Calculated properties

rev-vdW-DF2//r2SCAN+rVV10 gives the reaction H* + H* → H2(g) (recombinative desorption) at neighbouring atoms of two dimers in one row (Ge-H and Ge-H) on otherwise clean Ge(001)-2×1, with one P atom as the first atom's partner in its dimer (2.56 nm² cell) (remark: not checked against measurements) an energy change of reaction, final state = separated products of 0.94 eV, a ΔE_r to the adsorbed product state, prior to desorption of 0.90 eV and a desorption energy of the gas-phase product of 0.04 eV.

rev-vdW-DF2 on r2SCAN+rVV10 geometries gives the reaction Hf-N + H2O → Hf-OH + H-N of one molecule with one Hf-N bond in amorphous Hf2Si2O5N2 (at one 2.17 Å bond picked as typical, with the attacked Hf bonded to 3 N and 5 O, and the leaving N to 1 Si and 3 Hf at angles of 90°, 109° and 125° to the bond) (remark: the same calculation in r2SCAN+rVV10 missed its lab check on reaction energies; a learned potential made the glass; other bonds change too; the search is unsure in glasses with a metal; the attacked bond doesn't fully break) a reaction energy ΔE referenced to the isolated molecule and the bare glass, negative if favorable of 0.49 eV.

HSE06 gives N_C in cubic diamond (C) (charge 0, spin 1/2, about C3v symmetry, nucleus: C with 4 C at 1.53 to 1.55 Å, 2.35 Å from the atom with the most spin, mean of 3 alike) a ¹³C hyperfine tensor eigenvalue with the smallest absolute value of 32.8 MHz, a principal ¹³C hyperfine coupling constant of intermediate magnitude of 33.1 MHz, a largest-magnitude principal value of the ¹³C hyperfine tensor of 42.1 MHz and a core-polarization contribution to the ¹³C isotropic hyperfine coupling constant of -2.23 MHz.

ωB97M-V/SMD//B3LYP-D4 predicts that the intermediate in the aqueous cleavage of the Si-O bond of SiF3-OSO2OH (a cluster model of SiO2 in sulfuric acid) by HF (3 further explicit waters, etchant at 1 mol/L, associative path; at this point: adduct) has a Wiberg index of the scissile Si–O bond to the leaving group of 0.61, a net atomic charge of the silicon centre from intrinsic atomic orbitals of 2.06 e and an IAO atomic charge on the departing O atom of -0.95 e.

r²SCAN gives a neutral Ti vacancy in TiSi2 (Cmcm) (removed Ti referred to the pure element) (remark: not checked against measurements) a formation enthalpy of 2.93 eV.

PBE0-D3(BJ) gives gaseous Sn(acac)2 (acac: acetylacetonato) a dipole moment μ of 3.69 D, a HOMO eigenvalue of -6.71 eV, a calculated ε_LUMO − ε_HOMO of 5.43 eV, a vibrational zero-point energy of 589.9 kJ/mol, a S°(298 K) of 572 J/(mol K) and an ω of the strongest IR band (harmonic) of 1574 cm-1.

DD-r2SCAN gives a nearest-neighbor V_Ga–As_N pair in GaN (μ_tot(q = -2) = 1 μB, μ_tot(q = -3) = 0 μB) (remark: such barriers missed their lab check, and real ones can be far lower) a classical e⁻ capture barrier (CCD curve crossing, q_initial = -2) of 0.00 eV and a Marcus activation energy for electron capture by the defect in charge state -2 of 0.00 eV.

PBE0-D3(BJ)//ωB97X-D3(BJ) gives the gas-phase dissociative electron attachment e⁻ + Sb(iPr)Cl2 → SbCl2 + iPr⁻ (remark: not checked against measurements) a thermochemical threshold E_th(0 K) of 2.61 eV.